{"formula": "niobium phosphide", "sg": "Pnma", "xc": "r2SCAN", "DOS near EF (about ±0.2 eV) [states/eV per atom]": 0.357}